LaCu2InO4 (space group P-3m1), +3% biaxial strain in the (0001) plane, other dimensions held by HISS+SOC (remark: without LO-TO splitting) => top zone-centre optical mode 695 cm^-1
Ca3PI3 (space group Pm), on the lattice of Cd3PI3 by WC => calculated band gap 0.9 eV
MnCo2Sn (space group Fm-3m), +3.38% shear strain between [110] and [001] by HSE12s (remark: doubtful) => strain energy Es 4.776 meV atom⁻¹, shearing stress 2.771 GPa
orthorhombic WRh2Cu (space group Fmmm) by rVV10 => mean density of states in a window of roughly ±0.4 eV centred on EF 0.496 states/eV per atom